crystal; system; theory; remark; core-level O 1s binding energy (from the vacuum level of the adsorbate-free surface, calibrated to one measured line) [eV]; core-level O 1s binding-energy shift (relative to the substrate's own line) [eV]
(101) face of alpha-cristobalite SiO2 carrying 4.9 hydroxyls per square nanometre as single silanols; "surface O atom (bonded to Si, and to Hf of the adsorbate; 0.3 Å below the adsorbate-free surface's top heavy atom) beside the adsorbed product of the step O-Hf(C5H5)(NMe2)2* + NH3 → O-Hf(NH2)(NMe2)2* + CpH (earlier: HfCp(NMe2)3 binds at O-H and loses NMe2 as HNMe2), adsorbate coverage of 0.61 per nm²"; PBEsol ΔSCF on r2SCAN+rVV10 geometries; "its lab check passed, but had no case like this; the product may have lower forms"; 536.47; -1.47